Task: estimate the PBEsol+D3(BJ) result for Sn<sub>2</sub>CaGe<sub>2</sub>O<sub>9</sub> [#5] (remark: doubtful: it includes the strain energy of another functional's geometry).
Answer: ΔE<sub>f</sub> -1.81 eV/atom

Task: estimate the r2SCAN result for Sn<sub>2</sub>Ni [#62].
Answer: ΔE<sub>f</sub> -0.05 eV/atom

Q: What does HSE06 give for Fe3Pt2Ni5 [P4/mmm] (remark: doubtful: it includes the strain energy of another functional's geometry)?
A: The ΔE<sub>f</sub> is -0.16 eV/atom.

Task: estimate the rVV10 result for V<sub>2</sub>PtTe<sub>6</sub> [#12].
Answer: ΔE<sub>f</sub> -0.27 eV/atom

Q: What does PBEsol give for Pt<sub>2</sub>SrGe [#194]?
A: The ΔE<sub>f</sub> is -0.70 eV/atom.

As measured, SiO2 (trigonal, P3121) has a formation enthalpy of -910.86 kJ/mol (298 K).
Q: What does MACE-MPA-0 (machine-learned potential) give for moganite (SiO<sub>2</sub>)?
A: The ΔE<sub>f</sub> is -2.97 eV/atom.

Task: estimate the HSE06 result for CePd2Al7In [Cm] (remark: doubtful: it includes the strain energy of another functional's geometry).
Answer: ΔE<sub>f</sub> -0.68 eV/atom

Q: What does LDA give for Sn<sub>4</sub>AgAuNi<sub>2</sub> [#12] (remark: doubtful: it includes the strain energy of another functional's geometry)?
A: The ΔE<sub>f</sub> is -0.12 eV/atom.

Task: estimate the HSE06 result for Zn<sub>4</sub>Cd<sub>2</sub>S<sub>2</sub>TeSe<sub>3</sub> [#5].
Answer: ΔE<sub>f</sub> -0.62 eV/atom

Task: estimate the vdW-DF2 result for Nb4WGe3 [I4/mcm] (remark: doubtful: it includes the strain energy of another functional's geometry).
Answer: ΔE<sub>f</sub> -0.10 eV/atom

Task: estimate the HSE06 result for V<sub>4</sub>SbSe<sub>8</sub> [#216] (remark: doubtful: it includes the strain energy of another functional's geometry).
Answer: ΔE<sub>f</sub> -0.89 eV/atom

Q: What does r2SCAN give for Cu8SiGe [P4/m]?
A: The ΔE<sub>f</sub> is -0.02 eV/atom.

Task: estimate the PBEsol result for Ta<sub>4</sub>Ba<sub>3</sub>O<sub>12</sub> [#229].
Answer: ΔE<sub>f</sub> -3.04 eV/atom

Q: What does PET-OMat-S (machine-learned potential) give for FeNb<sub>2</sub> [#139]?
A: The ΔE<sub>f</sub> is 0.03 eV/atom.

Q: What does rVV10 give for LaTe2S [Cmcm]?
A: The ΔE<sub>f</sub> is -1.35 eV/atom.

Task: estimate the HSE06 result for SnAuSb [#146] (remark: doubtful: it includes the strain energy of another functional's geometry).
Answer: ΔE<sub>f</sub> 0.01 eV/atom